DFT results

* LaRh6Se8 (R-3), neutral C interstitial, 30-atom cell, from the pure elements: MACE-MPA-0 (machine-learned potential) E<sub>f</sub> 2.4 eV
* Y<sub>3</sub>Sc<sub>4</sub>InN<sub>8</sub> (P-4m2), neutral N vacancy (site 4 of 4), 32-atom cell, from the pure elements: MACE-MPA-0 (machine-learned potential) E<sub>f</sub> 2.3 eV
* ordered CdS<sub>0.4</sub>Se<sub>0.4</sub>Te<sub>0.2</sub> (P1), neutral Cd vacancy (next to 3 S and 1 Se), 30-atom cell, from the pure elements: r2SCAN+SOC (remark: doubtful: it includes the strain energy of another functional's geometry) E<sub>f</sub> 3.9 eV
* ordered Hf<sub>0.5</sub>Zr<sub>0.5</sub>Ni<sub>2</sub> (F-43m), neutral Ni vacancy, 24-atom cell, from the pure elements: r2SCAN meta-GGA E<sub>f</sub> 2.6 eV
* In<sub>4</sub>GaAlSb<sub>6</sub> (P3m1), neutral Sb vacancy (site 4 of 6), 36-atom cell, from the pure elements: DFT-LDA (remark: doubtful: it includes the strain energy of another functional's geometry) E<sub>f</sub> 2.8 eV
* MgScNi<sub>4</sub> (F-43m), neutral Sc antisite on the Mg site, 24-atom cell, from the pure elements: r2SCAN meta-GGA E<sub>f</sub> -0.6 eV
* Ti<sub>4</sub>CrAlN<sub>2</sub> (P-6m2), neutral Cr antisite on the Al site, 32-atom cell, from the pure elements: DFT (PBEsol) E<sub>f</sub> 2.0 eV
* Cr<sub>5</sub>MnSi<sub>2</sub> (P-4m2), neutral Cr antisite on the Si site, 32-atom cell, from the pure elements: HSE06 hybrid DFT (remark: doubtful: it includes the strain energy of another functional's geometry) E<sub>f</sub> 3.5 eV
* In3Ga5P6As2 (R3m), neutral In vacancy (site 1 of 3), 48-atom cell, from the pure elements: DFT (PBEsol) E<sub>f</sub> 3.2 eV
* Mg<sub>3</sub>Ru (I4/mmm), neutral Mg vacancy (site 3 of 3), 32-atom cell, Ru-rich: r2SCAN meta-GGA E<sub>f</sub> 1.2 eV
* La<sub>2</sub>InGe (Amm2), neutral In antisite on the La site (next to 3 Ge and 4 In), 28-atom cell, from the pure elements: r2SCAN meta-GGA E<sub>f</sub> 1.3 eV
* Nb<sub>4</sub>FeP (P4/mcc), neutral Nb antisite on the Fe site, 24-atom cell, from the pure elements: AM05 (remark: doubtful: it includes the strain energy of another functional's geometry) E<sub>f</sub> 2.4 eV
* Cd<sub>2</sub>Zn<sub>4</sub>SeTe<sub>5</sub> (P1), neutral Te vacancy (site 5 of 5), 24-atom cell, from the pure elements: r2SCAN+SOC (remark: doubtful: it includes the strain energy of another functional's geometry) E<sub>f</sub> 2.8 eV
* CaPd<sub>2</sub>Ga<sub>3</sub> (P6/mmm), neutral Pd vacancy, 36-atom cell, from the pure elements: DFT (PBEsol) E<sub>f</sub> 1.6 eV
* PtPd<sub>8</sub> (I4/mmm), neutral interstitial B atom, 27-atom cell, Pd-rich: HSE06 hybrid DFT (remark: doubtful: it includes the strain energy of another functional's geometry) E<sub>f</sub> -1.7 eV
* ZrIrCuAl (F-43m), neutral Zr vacancy, 32-atom cell, from the pure elements: MACE-MPA-0 (machine-learned potential) E<sub>f</sub> 0.7 eV